Relaxed structures from a DFT study of N2H4 adsorbed on Ir(111) precovered with 1.9 hfac per nm²

They can include metastable forms and reference structures, such as a clean host or a free molecule. Learned potentials proposed many of the starting structures, and made any amorphous part.

A slab (C15F18H7Ir150N2O6), relaxed in rev-vdW-DF2 with the first 100 atoms held:
198
Lattice="13.643 0 0 -6.8215 11.8152 0 0 0 30" pbc="T T F"
Ir 1.364 0.788 6
Ir 4.093 0.788 6
Ir 6.821 0.788 6
Ir 9.55 0.788 6
Ir 12.279 0.788 6
Ir 0 3.151 6
Ir 2.729 3.151 6
Ir 5.457 3.151 6
Ir 8.186 3.151 6
Ir 10.914 3.151 6
Ir -1.364 5.514 6
Ir 1.364 5.514 6
Ir 4.093 5.514 6
Ir 6.822 5.514 6
Ir 9.55 5.514 6
Ir -2.729 7.877 6
Ir 0 7.877 6
Ir 2.729 7.877 6
Ir 5.457 7.877 6
Ir 8.186 7.877 6
Ir -4.093 10.24 6
Ir -1.364 10.24 6
Ir 1.364 10.24 6
Ir 4.093 10.24 6
Ir 6.822 10.24 6
Ir 0 0 8.228
Ir 2.729 0 8.228
Ir 5.457 0 8.228
Ir 8.186 0 8.228
Ir 10.914 0 8.228
Ir -1.364 2.363 8.228
Ir 1.364 2.363 8.228
Ir 4.093 2.363 8.228
Ir 6.822 2.363 8.228
Ir 9.55 2.363 8.228
Ir -2.729 4.726 8.228
Ir 0 4.726 8.228
Ir 2.729 4.726 8.228
Ir 5.457 4.726 8.228
Ir 8.186 4.726 8.228
Ir -4.093 7.089 8.228
Ir -1.364 7.089 8.228
Ir 1.364 7.089 8.228
Ir 4.093 7.089 8.228
Ir 6.821 7.089 8.228
Ir -5.457 9.452 8.228
Ir -2.729 9.452 8.228
Ir 0 9.452 8.228
Ir 2.729 9.452 8.228
Ir 5.457 9.452 8.228
Ir 0 1.575 10.456
Ir 2.729 1.575 10.456
Ir 5.457 1.575 10.456
Ir 8.186 1.575 10.456
Ir 10.914 1.575 10.456
Ir -1.364 3.938 10.456
Ir 1.364 3.938 10.456
Ir 4.093 3.938 10.456
Ir 6.822 3.938 10.456
Ir 9.55 3.938 10.456
Ir -2.729 6.301 10.456
Ir 0 6.301 10.456
Ir 2.729 6.301 10.456
Ir 5.457 6.301 10.456
Ir 8.186 6.301 10.456
Ir -4.093 8.665 10.456
Ir -1.364 8.665 10.456
Ir 1.364 8.665 10.456
Ir 4.093 8.665 10.456
Ir 6.821 8.665 10.456
Ir -5.457 11.027 10.456
Ir -2.729 11.027 10.456
Ir 0 11.027 10.456
Ir 2.729 11.027 10.456
Ir 5.457 11.027 10.456
Ir 1.364 0.788 12.684
Ir 4.093 0.788 12.684
Ir 6.821 0.788 12.684
Ir 9.55 0.788 12.684
Ir 12.279 0.788 12.684
Ir 0 3.151 12.684
Ir 2.729 3.151 12.684
Ir 5.457 3.151 12.684
Ir 8.186 3.151 12.684
Ir 10.914 3.151 12.684
Ir -1.364 5.514 12.684
Ir 1.364 5.514 12.684
Ir 4.093 5.514 12.684
Ir 6.822 5.514 12.684
Ir 9.55 5.514 12.684
Ir -2.729 7.877 12.684
Ir 0 7.877 12.684
Ir 2.729 7.877 12.684
Ir 5.457 7.877 12.684
Ir 8.186 7.877 12.684
Ir -4.093 10.24 12.684
Ir -1.364 10.24 12.684
Ir 1.364 10.24 12.684
Ir 4.093 10.24 12.684
Ir 6.822 10.24 12.684
Ir 2.731 0.008 14.889
Ir 5.444 0.006 14.925
Ir 6.82 2.349 14.898
Ir -1.361 2.359 14.89
Ir 1.375 2.378 14.93
Ir 4.088 2.363 14.929
Ir 9.552 2.357 14.89
Ir -2.726 4.739 14.894
Ir 0.007 4.733 14.915
Ir 2.733 4.726 14.9
Ir 5.447 4.72 14.91
Ir 8.187 4.721 14.877
Ir -4.076 7.097 14.912
Ir -1.376 7.101 14.894
Ir 1.359 7.096 14.948
Ir 4.076 7.089 14.936
Ir 6.822 7.085 14.873
Ir -5.449 9.446 14.917
Ir -0.005 9.442 14.939
Ir 2.728 9.445 14.911
Ir -2.731 9.452 14.933
Ir 5.445 9.453 14.903
Ir 1.369 11.803 14.9
Ir 4.087 11.792 14.921
Ir 6.812 11.809 14.911
Ir -1.402 3.883 17.049
Ir 6.823 8.633 17.046
Ir -5.489 11.039 17.045
Ir -0.001 1.583 17.072
Ir 8.208 1.575 17.072
Ir 10.895 1.576 17.079
Ir 1.359 3.935 17.136
Ir 4.12 3.946 17.097
Ir 6.867 3.942 17.059
Ir 9.547 3.93 17.07
Ir -0.042 6.276 17.055
Ir 2.744 6.306 17.12
Ir 5.499 6.309 17.065
Ir 8.178 6.275 17.064
Ir -4.142 8.645 17.128
Ir 1.321 8.684 17.105
Ir -2.741 11.043 17.08
Ir -0.001 11.058 17.059
Ir 5.459 11.064 17.13
Ir 2.722 1.553 17.216
Ir 5.487 1.607 17.186
Ir -2.715 6.269 17.195
Ir -1.4 8.675 17.166
Ir 4.14 8.66 17.167
Ir 2.69 11.002 17.218
O -0.472 6.178 19.038
O -3.135 11.363 19.026
C 3.485 0.921 19.134
C -1.796 6.598 19.111
O 1.52 9.078 19.07
C 2.558 10.002 19.124
N 1.581 4.58 19.154
N 2.337 5.846 19.156
C -1.739 8.156 19.246
O -4.059 8.794 19.22
C 3.871 9.168 19.247
O 5.632 10.821 19.22
C 4.878 1.547 19.285
O 4.285 3.892 19.257
H 0.645 4.789 19.546
C 5.057 2.928 19.608
H 1.749 6.579 19.59
H 2.097 3.885 19.706
H 3.206 5.692 19.687
H 5.562 0.879 19.823
H -0.851 8.43 19.839
C -2.955 8.738 19.801
C 5.052 9.843 19.751
H 3.654 8.28 19.856
F -2.446 4.468 20.009
F 1.062 11.525 20.211
F 1.441 0.408 20.284
C -2.429 5.8 20.268
C 2.269 10.926 20.321
C 2.591 1.089 20.381
F 6.592 4.587 20.406
F 10.026 0.078 20.469
F 9.946 6.181 20.535
F 2.252 2.401 20.646
F 7.219 2.5 20.582
C 6.161 3.329 20.61
F 6.552 8.26 20.644
C 5.749 9.293 21.018
C -2.928 9.289 21.251
F -1.697 5.946 21.406
F -1.94 10.205 21.368
F 3.241 0.677 21.491
F 2.251 10.209 21.479
F -4.096 9.836 21.591
F 6.498 10.221 21.618
F 5.619 3.276 21.858
F 4.856 8.813 21.912
F -2.657 8.299 22.131

A slab (C15F18H7Ir150N2O6), relaxed in rev-vdW-DF2 with the first 100 atoms held:
198
Lattice="13.643 0 0 -6.8215 11.8152 0 0 0 30" pbc="T T F"
Ir 1.364 0.788 6
Ir 4.093 0.788 6
Ir 6.821 0.788 6
Ir 9.55 0.788 6
Ir 12.279 0.788 6
Ir 0 3.151 6
Ir 2.729 3.151 6
Ir 5.457 3.151 6
Ir 8.186 3.151 6
Ir 10.914 3.151 6
Ir -1.364 5.514 6
Ir 1.364 5.514 6
Ir 4.093 5.514 6
Ir 6.822 5.514 6
Ir 9.55 5.514 6
Ir -2.729 7.877 6
Ir 0 7.877 6
Ir 2.729 7.877 6
Ir 5.457 7.877 6
Ir 8.186 7.877 6
Ir -4.093 10.24 6
Ir -1.364 10.24 6
Ir 1.364 10.24 6
Ir 4.093 10.24 6
Ir 6.822 10.24 6
Ir 0 0 8.228
Ir 2.729 0 8.228
Ir 5.457 0 8.228
Ir 8.186 0 8.228
Ir 10.914 0 8.228
Ir -1.364 2.363 8.228
Ir 1.364 2.363 8.228
Ir 4.093 2.363 8.228
Ir 6.822 2.363 8.228
Ir 9.55 2.363 8.228
Ir -2.729 4.726 8.228
Ir 0 4.726 8.228
Ir 2.729 4.726 8.228
Ir 5.457 4.726 8.228
Ir 8.186 4.726 8.228
Ir -4.093 7.089 8.228
Ir -1.364 7.089 8.228
Ir 1.364 7.089 8.228
Ir 4.093 7.089 8.228
Ir 6.821 7.089 8.228
Ir -5.457 9.452 8.228
Ir -2.729 9.452 8.228
Ir 0 9.452 8.228
Ir 2.729 9.452 8.228
Ir 5.457 9.452 8.228
Ir 0 1.575 10.456
Ir 2.729 1.575 10.456
Ir 5.457 1.575 10.456
Ir 8.186 1.575 10.456
Ir 10.914 1.575 10.456
Ir -1.364 3.938 10.456
Ir 1.364 3.938 10.456
Ir 4.093 3.938 10.456
Ir 6.822 3.938 10.456
Ir 9.55 3.938 10.456
Ir -2.729 6.301 10.456
Ir 0 6.301 10.456
Ir 2.729 6.301 10.456
Ir 5.457 6.301 10.456
Ir 8.186 6.301 10.456
Ir -4.093 8.665 10.456
Ir -1.364 8.665 10.456
Ir 1.364 8.665 10.456
Ir 4.093 8.665 10.456
Ir 6.821 8.665 10.456
Ir -5.457 11.027 10.456
Ir -2.729 11.027 10.456
Ir 0 11.027 10.456
Ir 2.729 11.027 10.456
Ir 5.457 11.027 10.456
Ir 1.364 0.788 12.684
Ir 4.093 0.788 12.684
Ir 6.821 0.788 12.684
Ir 9.55 0.788 12.684
Ir 12.279 0.788 12.684
Ir 0 3.151 12.684
Ir 2.729 3.151 12.684
Ir 5.457 3.151 12.684
Ir 8.186 3.151 12.684
Ir 10.914 3.151 12.684
Ir -1.364 5.514 12.684
Ir 1.364 5.514 12.684
Ir 4.093 5.514 12.684
Ir 6.822 5.514 12.684
Ir 9.55 5.514 12.684
Ir -2.729 7.877 12.684
Ir 0 7.877 12.684
Ir 2.729 7.877 12.684
Ir 5.457 7.877 12.684
Ir 8.186 7.877 12.684
Ir -4.093 10.24 12.684
Ir -1.364 10.24 12.684
Ir 1.364 10.24 12.684
Ir 4.093 10.24 12.684
Ir 6.822 10.24 12.684
Ir 2.729 0.004 14.869
Ir 5.467 0.012 14.895
Ir 8.2 0.01 14.936
Ir 1.365 2.392 14.917
Ir 4.102 2.37 14.905
Ir 6.817 2.36 14.91
Ir 9.537 2.351 14.912
Ir 12.274 2.363 14.884
Ir -2.733 4.745 14.902
Ir 0.008 4.742 14.905
Ir 2.742 4.725 14.912
Ir 5.458 4.714 14.913
Ir 8.18 4.718 14.892
Ir -4.079 7.094 14.925
Ir -1.376 7.106 14.897
Ir 1.366 7.098 14.949
Ir 4.079 7.085 14.948
Ir 6.821 7.079 14.88
Ir -5.448 9.442 14.915
Ir 2.734 9.446 14.91
Ir -2.727 9.45 14.899
Ir 0.01 9.451 14.927
Ir 5.449 9.45 14.906
Ir 4.088 11.794 14.924
Ir 6.805 11.807 14.908
Ir -0.04 6.284 17.047
Ir 6.832 8.636 17.049
Ir -2.748 11.06 17.05
Ir 2.702 1.54 17.053
Ir 0.002 1.586 17.074
Ir 8.238 1.587 17.12
Ir 10.933 1.577 17.07
Ir -1.391 3.896 17.05
Ir 1.351 3.927 17.145
Ir 4.121 3.941 17.102
Ir 9.581 3.962 17.059
Ir 2.738 6.296 17.138
Ir 5.507 6.294 17.076
Ir 8.188 6.288 17.079
Ir -4.134 8.668 17.137
Ir -1.399 8.713 17.139
Ir 1.328 8.685 17.097
Ir -5.45 11.042 17.052
Ir -0.026 11.055 17.056
Ir 5.472 11.061 17.13
Ir 5.427 1.557 17.17
Ir 6.851 3.934 17.188
Ir -2.705 6.297 17.235
Ir 4.151 8.649 17.169
Ir 2.708 10.981 17.205
O 8.124 2.183 19.047
O -0.442 6.248 19.038
C 7.016 2.994 19.107
C -1.754 6.705 19.13
O 1.526 9.068 19.06
C 2.571 9.989 19.122
O 4.015 3.695 19.217
N 1.509 4.568 19.174
N 2.296 5.823 19.179
C -1.659 8.252 19.224
O -3.973 8.95 19.231
O 5.631 10.803 19.225
C 5.772 2.061 19.255
C 3.866 9.148 19.252
H 0.563 4.826 19.517
H 1.714 6.564 19.607
C 4.571 2.675 19.729
H 3.15 5.654 19.728
C -2.833 8.928 19.748
C 5.083 9.78 19.713
H 6.051 1.174 19.836
H 1.984 3.896 19.788
H 3.649 8.252 19.847
H -0.749 8.53 19.778
F 8.361 4.618 20.231
F -2.462 4.684 20.215
C 7.205 3.944 20.308
C 2.286 10.898 20.331
F 1.044 11.425 20.275
F 9.998 0.09 20.448
F 6.202 4.857 20.423
C -2.345 6.02 20.375
F 2.974 1.127 20.552
F -3.551 6.523 20.715
F -1.806 10.752 20.825
C 3.82 2.107 20.95
F 5.793 7.815 20.865
C 5.809 9.171 20.937
F 7.081 9.574 21.009
C -2.671 9.726 21.061
F -1.519 6.209 21.447
F 3.055 3.082 21.523
F 7.219 3.236 21.47
F -3.827 10.231 21.498
F 2.349 10.17 21.486
F 4.638 1.619 21.885
F -2.138 8.96 22.033
F 5.175 9.531 22.076

A slab (C15F18H7Ir150N2O6), relaxed in rev-vdW-DF2 with the first 100 atoms held:
198
Lattice="13.643 0 0 -6.8215 11.8152 0 0 0 30" pbc="T T F"
Ir 1.364 0.788 6
Ir 4.093 0.788 6
Ir 6.821 0.788 6
Ir 9.55 0.788 6
Ir 12.279 0.788 6
Ir 0 3.151 6
Ir 2.729 3.151 6
Ir 5.457 3.151 6
Ir 8.186 3.151 6
Ir 10.914 3.151 6
Ir -1.364 5.514 6
Ir 1.364 5.514 6
Ir 4.093 5.514 6
Ir 6.822 5.514 6
Ir 9.55 5.514 6
Ir -2.729 7.877 6
Ir 0 7.877 6
Ir 2.729 7.877 6
Ir 5.457 7.877 6
Ir 8.186 7.877 6
Ir -4.093 10.24 6
Ir -1.364 10.24 6
Ir 1.364 10.24 6
Ir 4.093 10.24 6
Ir 6.822 10.24 6
Ir 0 0 8.228
Ir 2.729 0 8.228
Ir 5.457 0 8.228
Ir 8.186 0 8.228
Ir 10.914 0 8.228
Ir -1.364 2.363 8.228
Ir 1.364 2.363 8.228
Ir 4.093 2.363 8.228
Ir 6.822 2.363 8.228
Ir 9.55 2.363 8.228
Ir -2.729 4.726 8.228
Ir 0 4.726 8.228
Ir 2.729 4.726 8.228
Ir 5.457 4.726 8.228
Ir 8.186 4.726 8.228
Ir -4.093 7.089 8.228
Ir -1.364 7.089 8.228
Ir 1.364 7.089 8.228
Ir 4.093 7.089 8.228
Ir 6.821 7.089 8.228
Ir -5.457 9.452 8.228
Ir -2.729 9.452 8.228
Ir 0 9.452 8.228
Ir 2.729 9.452 8.228
Ir 5.457 9.452 8.228
Ir 0 1.575 10.456
Ir 2.729 1.575 10.456
Ir 5.457 1.575 10.456
Ir 8.186 1.575 10.456
Ir 10.914 1.575 10.456
Ir -1.364 3.938 10.456
Ir 1.364 3.938 10.456
Ir 4.093 3.938 10.456
Ir 6.822 3.938 10.456
Ir 9.55 3.938 10.456
Ir -2.729 6.301 10.456
Ir 0 6.301 10.456
Ir 2.729 6.301 10.456
Ir 5.457 6.301 10.456
Ir 8.186 6.301 10.456
Ir -4.093 8.665 10.456
Ir -1.364 8.665 10.456
Ir 1.364 8.665 10.456
Ir 4.093 8.665 10.456
Ir 6.821 8.665 10.456
Ir -5.457 11.027 10.456
Ir -2.729 11.027 10.456
Ir 0 11.027 10.456
Ir 2.729 11.027 10.456
Ir 5.457 11.027 10.456
Ir 1.364 0.788 12.684
Ir 4.093 0.788 12.684
Ir 6.821 0.788 12.684
Ir 9.55 0.788 12.684
Ir 12.279 0.788 12.684
Ir 0 3.151 12.684
Ir 2.729 3.151 12.684
Ir 5.457 3.151 12.684
Ir 8.186 3.151 12.684
Ir 10.914 3.151 12.684
Ir -1.364 5.514 12.684
Ir 1.364 5.514 12.684
Ir 4.093 5.514 12.684
Ir 6.822 5.514 12.684
Ir 9.55 5.514 12.684
Ir -2.729 7.877 12.684
Ir 0 7.877 12.684
Ir 2.729 7.877 12.684
Ir 5.457 7.877 12.684
Ir 8.186 7.877 12.684
Ir -4.093 10.24 12.684
Ir -1.364 10.24 12.684
Ir 1.364 10.24 12.684
Ir 4.093 10.24 12.684
Ir 6.822 10.24 12.684
Ir 2.727 0.007 14.901
Ir 5.444 0.007 14.931
Ir 12.266 2.348 14.921
Ir 1.366 2.372 14.934
Ir 4.084 2.359 14.929
Ir 6.82 2.352 14.895
Ir 9.569 2.353 14.912
Ir -2.726 4.739 14.894
Ir 0.004 4.728 14.917
Ir 2.73 4.718 14.896
Ir 5.444 4.717 14.898
Ir 8.187 4.724 14.875
Ir -4.075 7.099 14.912
Ir -1.375 7.104 14.894
Ir 1.355 7.082 14.927
Ir 4.072 7.088 14.937
Ir 6.821 7.089 14.881
Ir -5.446 9.45 14.908
Ir -0.017 9.448 14.914
Ir 2.733 9.447 14.914
Ir -2.729 9.453 14.938
Ir 5.444 9.451 14.905
Ir 1.366 11.805 14.896
Ir 4.095 11.801 14.904
Ir 6.812 11.809 14.905
Ir -1.39 3.909 17.046
Ir 6.825 8.643 17.046
Ir 0.002 1.561 17.078
Ir 8.168 1.588 17.051
Ir 10.889 1.596 17.139
Ir 1.357 3.929 17.137
Ir 4.115 3.945 17.092
Ir 6.854 3.953 17.053
Ir 9.539 3.961 17.064
Ir -0.028 6.298 17.063
Ir 2.722 6.303 17.127
Ir 5.497 6.304 17.056
Ir 8.172 6.281 17.068
Ir -4.134 8.644 17.122
Ir 4.071 8.646 17.122
Ir 1.343 8.701 17.069
Ir -5.495 11.03 17.052
Ir -2.737 11.04 17.091
Ir 0.02 11.03 17.074
Ir 2.719 1.547 17.228
Ir 5.483 1.606 17.18
Ir -2.709 6.277 17.192
Ir -1.371 8.686 17.194
Ir 2.714 11.043 17.172
Ir 5.473 11.009 17.176
O -0.477 6.172 19.048
O -3.092 11.372 19.041
C 3.512 0.927 19.142
O 10.424 1.162 19.066
C -1.803 6.587 19.114
C 3.432 11.607 19.105
O 4.274 3.904 19.247
N 1.578 4.564 19.156
N 2.354 5.82 19.165
O 4.365 8.614 19.209
O -4.071 8.79 19.213
C 4.904 1.575 19.284
C -1.753 8.143 19.266
C 4.854 10.978 19.254
H 0.64 4.792 19.536
C 5.047 2.957 19.628
H 1.789 6.539 19.638
H 2.073 3.862 19.718
H 3.238 5.648 19.668
C 4.936 9.618 19.726
H 5.594 0.917 19.829
C -2.976 8.724 19.808
H 5.48 11.659 19.843
H -0.885 8.404 19.89
F -2.445 4.447 19.997
F 8.136 0.126 20.192
F 1.471 0.409 20.302
C -2.442 5.778 20.261
C 2.486 11.279 20.279
C 2.626 1.089 20.395
F 2.194 9.952 20.36
F 6.449 4.677 20.519
F 9.927 6.149 20.514
F 7.217 2.635 20.614
F 2.288 2.398 20.672
C 6.106 3.385 20.666
F 6.714 8.347 20.654
C 5.761 9.248 20.98
C -2.97 9.264 21.262
F -1.725 5.928 21.408
F -1.963 10.157 21.41
F 3.278 0.667 21.5
F 6.36 10.313 21.538
F 3.061 11.624 21.462
F -4.133 9.839 21.578
F 5.556 3.24 21.903
F 4.95 8.682 21.903
F -2.746 8.263 22.142
